First-principles data

According to HSE06 hybrid DFT, CmMnPO (P4/nmm, tetragonal) has a theoretical smallest direct band-gap energy E_g,dir of 1.72 eV and a theoretical band gap in the presence of spin-orbit coupling of 1.50 eV.